Computed values

[WC] Sc2AsSb [P4/mmm, #123], (110) slab, 16.9 Å film: electron work function = 4.44 eV
[HSE12s] Cu4Al [P-3m1], (0001) surface, 20.3 Å film (remark: doubtful): electron work function = 4.83 eV